Computed values

Li8O7 (#187) by r2SCAN -> density 2.32 g/cm³, cohesive energy 3.73 eV/atom
Au6Sc5LuSb8 (#82) by r2SCAN+rVV10 -> density 9.54 g/cm³, energy above competing phases 36 meV/atom, cohesive energy 4.25 eV/atom
BaCaSn2Te2O12 (P312) by r2SCAN -> density 5.44 g/cm³, energy above competing phases 0 meV/atom, cohesive energy 4.68 eV/atom
RuTa2CsTe2Se (#11) by vdW-DF3-opt2 -> density 7.89 g/cm³, energy above competing phases 34 meV/atom, states at Fermi level 0.25 per eV per atom